r²SCAN gives Rb$_2$NiMn$_2$O$_6$ (space group C2/m, monoclinic) (remark: the magnetic order is undecided) an energy by which FM order is favored over the best competing order of -37 meV per magnetic atom.
r²SCAN gives FeO2 (space group P42/mnm) an energy by which FM order is favored over the best competing order of -198.3 meV per magnetic atom.
r²SCAN+U predicts that Ba1 Ni1 O2 (space group Ima2) has an energy by which FM order is favored over the best competing order of -87 meV per magnetic atom.
r²SCAN+U predicts that CoO (cobalt(II) oxide) (space group P6$_3$/mmc, hexagonal) has an energy by which FM order is favored over the best competing order of -61 meV per magnetic atom.